Crystal  Symmetry  Method  Result  observed
BaCeW2N6  Amm2  DFT-r2SCAN  ρ_calc 8.61 g cm⁻³; ΔE vs. competing phases -19 meV per atom; cohesive energy (E_coh) 6.11 eV per atom  -
RbTlO2  R-3m, no. 166  DFT-r2SCAN  ρ_calc 7.95 g cm⁻³; ΔE vs. competing phases -65 meV per atom; cohesive energy (E_coh) 3.25 eV per atom  -
HgB2O3F  R-3, no. 148  r2SCAN+rVV10  ρ_calc 5.48 g cm⁻³; cohesive energy (E_coh) 5.45 eV per atom  -
CsSn2Cl5  I4/mcm, no. 140  r2SCAN+rVV10  ρ_calc 3.79 g cm⁻³; ΔE vs. competing phases -12 meV per atom; cohesive energy (E_coh) 3.33 eV per atom  -
Sr2CrRuO6  R-3, no. 148  r2SCAN+U+rVV10  ρ_calc 6.04 g cm⁻³; ΔE vs. competing phases -68 meV per atom  -
CsTl4F5  I4/mmm, no. 139  DFT-PBE  ρ_calc 6.93 g cm⁻³; ΔE vs. competing phases 31 meV per atom; cohesive energy (E_coh) 3.33 eV per atom  -
Pd6In2B  I4/mmm, no. 139  DFT-r2SCAN  ρ_calc 10.58 g cm⁻³; ΔE vs. competing phases 70 meV per atom; cohesive energy (E_coh) 4.41 eV per atom; DOS at EF 0.36 per eV per atom  -
Mg2PdPtTe2  P-4m2  DFT-r2SCAN  ρ_calc 7.82 g cm⁻³; cohesive energy (E_coh) 3.69 eV per atom; DOS at EF 0.09 per eV per atom  -
LiScBr4  P2/m  r2SCAN+rVV10  ρ_calc 3.89 g cm⁻³; cohesive energy (E_coh) 3.80 eV per atom  -
TaVW2  Fm-3m, no. 225  DFT-r2SCAN  ρ_calc 15.89 g cm⁻³; cohesive energy (E_coh) 7.18 eV per atom; DOS at EF 0.81 per eV per atom  -
Cs2TlCrCl6  Fm-3m, no. 225  r2SCAN+U+rVV10  ρ_calc 4.04 g cm⁻³; ΔE vs. competing phases 6 meV per atom  -
BaB2O4  R-3c, no. 167  r2SCAN+rVV10  ρ_calc 3.82 g cm⁻³; ΔE vs. competing phases 8 meV per atom; cohesive energy (E_coh) 6.67 eV per atom  BaB2O4 (R3c): density 3.751 g/cm³ (single crystal, X-ray density, X-ray diffraction)
RbKO  P4/nmm, no. 129  DFT-r2SCAN  ρ_calc 3.51 g cm⁻³; ΔE vs. competing phases 23 meV per atom; cohesive energy (E_coh) 2.57 eV per atom  -
SnI2  C2/m, no. 12  r2SCAN+rVV10  ρ_calc 5.38 g cm⁻³; ΔE vs. competing phases -182 meV per atom; cohesive energy (E_coh) 2.64 eV per atom  density 5.28 g/cm³ (298 K), cohesive energy 168 kcal/mol (298 K)
Li3Si  Fm-3m, no. 225  DFT-r2SCAN  ρ_calc 1.39 g cm⁻³; cohesive energy (E_coh) 2.57 eV per atom; DOS at EF 0.327 per eV per atom  -
VP2O7  Cm, no. 8  DFT-PBE  ρ_calc 3.90 g cm⁻³; ΔE vs. competing phases 348 meV per atom; cohesive energy (E_coh) 5.27 eV per atom  -
Zr2Ir7Ge  I4/mmm, no. 139  DFT-PBE  ρ_calc 17.15 g cm⁻³; ΔE vs. competing phases 48 meV per atom; cohesive energy (E_coh) 7.35 eV per atom; DOS at EF 0.56 per eV per atom  -
GaZrS3  P3m1  r2SCAN+rVV10  ρ_calc 3.79 g cm⁻³; ΔE vs. competing phases 6 meV per atom; cohesive energy (E_coh) 5.03 eV per atom  -
La2O3  R-3m, no. 166  DFT-r2SCAN  ρ_calc 5.56 g cm⁻³; cohesive energy (E_coh) 6.73 eV per atom  La2O3 (P-3m1): cohesive energy 7.052 eV per atom (heats of formation); La2O3 (hexagonal, P-3m1): density 6.565 g/cm³
L12 FePt3  -  DFT-r2SCAN  ρ_calc 18.17 g cm⁻³  density 18.42 g/cm³ (isoferroplatinum, calculated from X-ray cell)
NiGa4SiS4  I-4  DFT-r2SCAN  ρ_calc 4.23 g cm⁻³; cohesive energy (E_coh) 3.75 eV per atom  -
ordered RbMg0.5Hg0.5F3  R-3m, no. 166  DFT-r2SCAN  ρ_calc 5.05 g cm⁻³; ΔE vs. competing phases 41 meV per atom; cohesive energy (E_coh) 3.72 eV per atom  -
NaGdO2  I41/amd, no. 141  DFT-PBE  ρ_calc 6.06 g cm⁻³; ΔE vs. competing phases -104 meV per atom; cohesive energy (E_coh) 5.47 eV per atom  -
Re5FeB2  Amm2, no. 38  DFT-r2SCAN  ρ_calc 17.50 g cm⁻³; ΔE vs. competing phases 55 meV per atom; cohesive energy (E_coh) 7.01 eV per atom; DOS at EF 0.56 per eV per atom  -